Computed values

According to r2SCAN, BeAg2SiTe2Se2 in C2 has a ΔEf of -0.33 eV/atom. At the optB86b-vdW level, Zr₅Sc₃Pb₈ in Cm (remark: doubtful: it includes the strain energy of another functional's geometry) shows a ΔEf of -0.20 eV/atom. According to LDA, Sc₄SbBi₃ in P2/c (remark: doubtful: it includes the strain energy of another functional's geometry) has a ΔEf of -0.79 eV/atom. At the rVV10 level, ordered Zr₀.₇₅Ti₀.₂₅Te₃ in Cm shows a ΔEf of -0.59 eV/atom. According to PET-OMat-S (machine-learned potential), Mn₄Co₄Si₃Ge in Pm has a ΔEf of -0.41 eV/atom. At the RPA@r2SCAN level, TaNb5 in F-43m shows a ΔEf of 0.14 eV/atom. At the SevenNet-l3i5 (machine-learned potential) level, a sheet of Sc₄C₂F₃ in P3̄m1 (1-layer) (remark: doubtful: it includes the strain energy of another functional's geometry) shows a ΔEf of -2.13 eV/atom. At the MACE-MPA-0 (machine-learned potential) level, Rh₂CoSe₆ in C2/m shows a ΔEf of -0.38 eV/atom. According to SCAN+rVV10, ordered Rb₂In₀.₅Ga₂.₅ in Imm2 (remark: doubtful: it includes the strain energy of another functional's geometry) has a ΔEf of -0.21 eV/atom. At the vdW-DF3-opt1 level, Au₄Cu₂Li₃ in C2/m shows a ΔEf of -0.34 eV/atom. According to PBEsol, Pb₄SSeTe₂ in C2/m has a ΔEf of -0.45 eV/atom. At the PET-OMat-S (machine-learned potential) level, ZrV₃Mo₂Ge₄ in Amm2 shows a ΔEf of -0.25 eV/atom. At the HSE06 level, LaRh₂CoGa₄ in R3̄m (remark: doubtful: it includes the strain energy of another functional's geometry) shows a ΔEf of -0.68 eV/atom. According to LDA, Hf₂NbTe₆ in C2/m (remark: doubtful: it includes the strain energy of another functional's geometry) has a ΔEf of -0.64 eV/atom. According to PBEsol, Zn3SSeTe in Imm2 has a ΔEf of -0.60 eV/atom. According to SevenNet-l3i5 (machine-learned potential), CaTi₂O₄ in Cmcm has a ΔEf of -2.97 eV/atom. According to LDA, CuAgZnSiS₄ in Pc (remark: doubtful: it includes the strain energy of another functional's geometry) has a ΔEf of -0.59 eV/atom. According to PBEsol, Ba2V2O7 in C2/m has a ΔEf of -2.81 eV/atom. According to HSE06, Cs₄HBr₃ in Cmmm has a ΔEf of -1.50 eV/atom. At the HSE06 level, NbTa4Mo4 in Imm2 shows a ΔEf of -0.17 eV/atom. At the r2SCAN level, InAlPAs in Cm shows a ΔEf of -0.52 eV/atom. At the LDA level, YZr₂N₃ in P3̄m1 (remark: doubtful: it includes the strain energy of another functional's geometry) shows a ΔEf of -2.40 eV/atom. According to PBEsol, Sr₃Mg₂Al₄ in C2/m has a ΔEf of -0.13 eV/atom. At the SevenNet-0 (machine-learned potential) level, FeCu₄Pd₄ in I4/mmm shows a ΔEf of -0.04 eV/atom. According to N12, V₃Mo₂Cr₄ in P3̄m1 (remark: doubtful: it includes the strain energy of another functional's geometry) has a ΔEf of -0.06 eV/atom. At the r2SCAN+rVV10 level, CoNi₂Sn₄ in C2/m (remark: doubtful: it includes the strain energy of another functional's geometry) shows a ΔEf of -0.12 eV/atom. At the PBEsol level, CsAuSe₂S in C2/c shows a ΔEf of -0.46 eV/atom. According to PBEsol, YW₄Cu₃O₁₂ in Im3̄ has a ΔEf of -1.71 eV/atom. According to HSE06, Hf₅Co₄Pd in P4/mmm (remark: doubtful: it includes the strain energy of another functional's geometry) has a ΔEf of -0.58 eV/atom. According to MACE-MPA-0 (machine-learned potential), Ag₅Au₃O₈ in P1̄ has a ΔEf of -0.17 eV/atom. According to MACE-MPA-0+D3(BJ) (machine-learned potential), InAlTe₂S in Cm has a ΔEf of -0.46 eV/atom. At the r2SCAN level, GeS2 in Pc (remark: doubtful: it includes the strain energy of another functional's geometry) shows a ΔEf of -0.41 eV/atom. In experiments on GeS2 (phase not stated), the formation enthalpy is -125.4 kJ/mol (298 K).